Q: What does TM give for MgMn₂O₃ (space group Immm) (remark: not the ground state)?
A: The DOS within ~0.4 eV of E_F is 0.178 states/eV per atom, the spin polarization near the Fermi level is 42.73 % and the maximum local spin moment is 4.447 μB.